Computed values

1. W₂ZnCdO₈ (space group P2), -3% (001) biaxial strain: vdW-DF-cx calculated min. direct gap 2.850 eV